First-principles data

Hf2V2FeRuNi2 (Pmm2), 1 + 1 superlattice by PET-OMat-S (machine-learned potential) => shear modulus (Hill average) 48.06 GPa, Young's modulus (Hill average) 132.0 GPa, Poisson's ratio (Hill average) 0.374, longitudinal speed of sound in a polycrystal 4.733 km/s, transverse speed of sound in a polycrystal 2.126 km/s, elastic Debye temperature 294.0 K
Cr2Fe4CoRu (P-4m2), 1 + 1 superlattice by PET-OMat-S (machine-learned potential) => shear modulus (Hill average) 82.75 GPa, Young's modulus (Hill average) 189.4 GPa, Poisson's ratio (Hill average) 0.144, longitudinal speed of sound in a polycrystal 4.800 km/s, transverse speed of sound in a polycrystal 3.094 km/s, elastic Debye temperature 445.4 K
TaIr2Co (Ama2) by PET-OMat-S (machine-learned potential) => shear modulus (Hill average) 140.2 GPa, Young's modulus (Hill average) 359.5 GPa, highest zone-centre vibration of the computed cell 226.6 cm⁻¹, Poisson's ratio (Hill average) 0.282, longitudinal speed of sound in a polycrystal 5.038 km/s, transverse speed of sound in a polycrystal 2.775 km/s
Ga2GeTe (R-3m) by PET-OMat-S (machine-learned potential) => shear modulus (Hill average) 20.14 GPa, Young's modulus (Hill average) 53.81 GPa, elastic constant C11 85.14 GPa, elastic constant C12 45.75 GPa, elastic constant C13 40.43 GPa, elastic constant C33 71.60 GPa
galena (lead(II) sulfide) (Fm-3m) by LDA => shear modulus (Hill average) 35.37 GPa, Young's modulus (Hill average) 89.86 GPa, elastic constant C11 163.9 GPa, elastic constant C12 15.93 GPa, elastic constant C44 20.50 GPa, Poisson's ratio (Hill average) 0.271; vs experiment: shear modulus = 33 GPa (cubic, polycrystal, 293 K), Young's modulus = 70.2 GPa (rock salt, ultrasonic sound velocity), C11 = 126 GPa (cubic, single crystal, 298 K), C12 = 29.8 GPa (galena, single crystal, 298 K), C44 = 25 GPa (single crystal), Poisson's ratio = 0.27 (polycrystal)
Ag2Au2SnGeO4 (P-1), 2 + 2 superlattice by SevenNet-l3i5 (machine-learned potential) => shear modulus (Hill average) 17.03 GPa, Young's modulus (Hill average) 46.44 GPa, Poisson's ratio (Hill average) 0.363, longitudinal speed of sound in a polycrystal 3.021 km/s, transverse speed of sound in a polycrystal 1.401 km/s, elastic Debye temperature 184.3 K
SrMg2Sn2 (I4/mmm) by PET-OMat-S (machine-learned potential) => shear modulus (Hill average) 18.60 GPa, Young's modulus (Hill average) 47.74 GPa, elastic constant C11 66.46 GPa, elastic constant C12 15.09 GPa, elastic constant C13 25.14 GPa, elastic constant C33 67.26 GPa
Na2NiCuAs2 (P-6m2) by SevenNet-l3i5 (machine-learned potential) => shear modulus (Hill average) 13.57 GPa, Young's modulus (Hill average) 36.99 GPa, elastic constant C11 111.0 GPa, elastic constant C12 85.96 GPa, elastic constant C13 21.27 GPa, elastic constant C33 35.00 GPa